Computed values

Calculations on LaCo2Ga2B (P4/mmm) (+1.12% shear strain between [100] and [001]) with r²SCAN yield a magnetization M of 0.3 Bohr magnetons per atom.